Computed values

the reaction Rh(acac)(cod)(g) + 67/2 O3(g) → Rh(s) + 13 CO2(g) + 67/2 O2(g) + 19/2 H2O(g) (acac: acetylacetonate, cod: 1,5-cyclooctadiene) was studied in r2SCAN+rVV10//rev-vdW-DF2 (remark: this method missed its lab check, putting depositions too far uphill), where its E_elec(products) − E_elec(reactants) equals -128.61 eV, its ΔG_rxn (200 °C, each gas at 1 bar) equals -143.23 eV, its ΔG_rxn (300 °C, each gas at 1 bar) equals -146.38 eV and its ΔG_rxn (400 °C, each gas at 1 bar) equals -149.45 eV.
Within rev-vdW-DF2, Al(CH3)2 adsorbed on Al/Ni-terminated NiAl(110) precovered with 3.0 (EtCp) per nm² (supercell area of 1.64 nm²) (remark: this method missed its lab check on clean surfaces) is found to have an energy of formation from Al(s), CH4(g) and H2(g) of 0.95 eV.